Calculated properties

Sn2ZnCdO6 (space group R3, #146), -1.5% biaxial strain in the (10-10) plane; DFT-PBEsol; elastic strain energy: 4.110 meV atom⁻¹; mean in-plane stress (negative in compression): -3.329 GPa
MoTi3Si2C6 (space group C2, #5), -2% biaxial strain in the (001) plane; SevenNet-0 (machine-learned potential); elastic strain energy: 5.014 meV atom⁻¹; mean in-plane stress (negative in compression): -3.311 GPa
TaNbMo2Al12 (space group Pmmm), +1.5% biaxial strain in the (001) plane; PET-OMat-S (machine-learned potential); elastic strain energy: 5.686 meV atom⁻¹; mean in-plane stress (negative in compression): 3.826 GPa
Pb2HfNbO6 (space group P4/mmm), +6.75% shear strain between [110] and [001]; CHGNet 0.3.0 (machine-learned potential); elastic strain energy: 6.623 meV atom⁻¹; shear stress τ: 2.393 GPa